First-principles data

Formula	Case	Functional	Remark	Result
V_O–S complex near the a-SiO<sub>2</sub>/a-InGaZnO<sub>4</sub> interface	in the amorphous InGaZnO<sub>4</sub>, 6.4 Å away from interface 1	HSE06	one site in one model; a metastable level; the glass itself may hold the carrier; this method missed its lab check	ε(+1/0) − E<sub>VBM</sub>, a-InGaZnO<sub>4</sub> 0.84 eV
Mo_Al near the a-Al<sub>2</sub>O<sub>3</sub>/a-InGaZnO<sub>4</sub> interface	a-Al<sub>2</sub>O<sub>3</sub> side, 0.6 Å from interface 2, site with 4 O nearest neighbors	TASK	one site in one model; includes a wider rearrangement of the stack; not converged with the cell's size; the same calculation in HSE06 missed its lab check	ε(+2/+1) − E<sub>VBM</sub>, a-InGaZnO<sub>4</sub> 2.10 eV